{"formula": "Co2Pt2PdNi", "sg": "C2/m", "case": "+1% biaxial strain in the (001) plane, other dimensions held", "xc": "PBE", "mean nearest-neighbor separation [angstrom]": 2.641, "minimum first-shell coordination distance d_min of Pt [angstrom]": 2.636, "maximum distance from Pt to its first-shell neighbors [angstrom]": 2.716}
{"formula": "TaMoC2", "sg": "P-3m1", "case": "on the lattice of TaNbC2", "xc": "PBE", "mean nearest-neighbor separation [angstrom]": 2.274, "average distance from the Mo site to its 6 nearest neighbors [angstrom]": 2.267}